Simulation summary

MgCuPCl [No. 25] (under uniaxial strain of +1.5% in the [100] direction, other dimensions fixed) was studied in PW91, where its density of states within about 0.2 eV of the Fermi energy equals 0.268 states/eV per atom, its average Fermi velocity equals 4.549 10⁵ m/s, its strain energy per atom equals 0.958 meV per atom and its longitudinal stress in uniaxial tension (+) or compression (−) equals 0.746 GPa.

Within PBE, MnPdNi2 [No. 139] is found to have a density of states within about 0.2 eV of the Fermi energy of 1.342 states/eV per atom, an average Fermi velocity of 2.046 10⁵ m/s, a spin polarization P close to the Fermi level of -41.77 % and a maximum site-projected spin moment of 3.547 μB.

Sr2TiRuO6 [No. 87] was studied in r²SCAN, where its density of states within about 0.2 eV of the Fermi energy equals 0.218 states/eV per atom, its spin polarization P close to the Fermi level equals -100 % and its maximum site-projected spin moment equals 1.439 μB.

PtCu3 [No. 166] was studied in MS2, where its density of states within about 0.2 eV of the Fermi energy equals 0.331 states/eV per atom and its average Fermi velocity equals 8.743 10⁵ m/s.